First-principles data

We ran optPBE-vdW on neutral hafnium on the gallium site in Ga2WHf2 [No. 127] (vs. pure elements, 30 atoms/cell) (remark: doubtful: it includes the strain energy of another functional's geometry) and found that its E_form is 3.40 eV.
When a substitutional indium impurity at the tin site in SnCu2MgTe4 [No. 121] (1/4 substitution) is calculated with MACE-MPA-0+D3(BJ) (machine-learned potential), the ΔE_sub is -0.13 eV.